Computed values

- PtNi2Cu3Al6 (P4mm, tetragonal), Ag substitutional on Ni (site 1 of 2), 1 in 8: DFT (r2SCAN) substitution energy 1.73 eV
- MgCd3Te4 (Pmm2), Mn substituting for Cd (site 1 of 2), 1 in 12: hybrid DFT (HSE06) substitution energy -0.27 eV
- chalcopyrite CuAlSe2 (I-42d, tetragonal), S substitutional on Se, 1 in 16: DFT-PBEsol substitution energy -0.44 eV
- MnZnTi2O6 (R3), In substituting for Zn, 1 in 4: DFT-PBEsol substitution energy 1.15 eV